{"compound": "Al₃Sc (scandium trialuminide)", "space_group": "Pm3̄m", "system": "L12 structure, in biaxial tension in (100), equal strains in the plane, free along its normal", "method": "r²SCAN", "initial biaxial modulus [GPa]": 230}